First-principles data

We ran WC on MoNV₂ (space group C2/m) and found that its density of states within about 0.2 eV of the Fermi level is 0.757 states/eV per atom and its mean Fermi velocity is 3.590 10⁵ m/s.

We ran r2SCAN+SOC on SnGe2C (space group R3m) (at 6 GPa) and found that its density of states within about 0.2 eV of the Fermi level is 0.035 states/eV per atom.

When CrTa₂V₃ (space group R3̄m) is calculated with DFT (r2SCAN) (remark: without LO-TO splitting), the top optical phonon is 395 cm-1.

When CdHgMg₃SeTe₄ (space group Cm) is calculated with DFT (r2SCAN), the mean electron mass is 0.18 m_e.

When F₆Ge₄S (space group R3) (at 6 GPa) is calculated with rVV10 (remark: doubtful: it relaxed to a cell whose proportions differ from the given one's by over 8%; without LO-TO splitting), the top optical phonon is 421 cm-1.

We ran SevenNet-0 (machine-learned potential) on F₆Li₂Ti (space group P3̄1m) and found that its elastic constant C44 is 31.52 GPa, its Poisson's ratio (Hill average) is 0.263, its longitudinal speed of sound in a polycrystal is 5.671 km/s, its transverse speed of sound in a polycrystal is 3.217 km/s and its elastic Debye temperature is 483.6 K.

When Ag₂Br₆PTl (space group R3̄) is calculated with MACE-MPA-0 (machine-learned potential), the bulk modulus is 13 GPa.

When Cu₂IrMg (space group P4/mmm) is calculated with SCAN, the volume is 12.9 Å³/atom.

We ran DFT (LDA) on MoSiTi (space group Ima2) and found that its volume is 14.3 Å³/atom.

When Ge₈PbSi₃ (space group P3m1) (at 2 GPa) is calculated with r2SCAN50, the calculated smallest direct gap is 1.717 eV.

We ran DFT (PBEsol) on Al₂BaMoO₉Sr₂ (space group P3̄m1) and found that its volume is 11.5 Å³/atom.

When Ir₂NiW (space group I4/mmm) is calculated with vdW-DF2 (remark: without LO-TO splitting), the top optical phonon is 200 cm-1.